DFT results

| formula | symmetry | method | remark | energy of mixing from MgPb2SnS4 and MgPb2SnSe4 in the P2/m structure [meV/atom] |
|---|---|---|---|---|
| monoclinic SnPb₂MgSe₂S₂ | P2/m, monoclinic | LC-ωPBE | doubtful: the cell and its end members may not have kept one structure | 20.24 |
| monoclinic SnPb₂MgSe₃S | Pm, monoclinic | HSE06 hybrid DFT | - | 1.96 |